Ca3 Mn2 O12 V3 (Ia-3d) was studied in r²SCAN+U, where its field gradient Vzz (Ca) equals -1.50 ×10²¹ V/m², its field gradient's asymmetry (Ca) equals 0.16, its quadrupole coupling size (Ca) equals 1.48 MHz, its highest NQR line (Ca) equals 0.317 MHz, its field gradient Vzz (Mn) equals 0.06 ×10²¹ V/m² and its field gradient's asymmetry (Mn) equals 0.00. Ga4 Ge3 Mg1 Sr2 (P-4m2) was studied in r2SCAN, where its field gradient Vzz (Sr) equals -1.72 ×10²¹ V/m², its field gradient's asymmetry (Sr) equals 0.46, its quadrupole coupling size (Sr) equals 12.7 MHz, its highest NQR line (Sr) equals 2.08 MHz, its field gradient Vzz (Mg) equals -1.45 ×10²¹ V/m² and its field gradient's asymmetry (Mg) equals 0.00.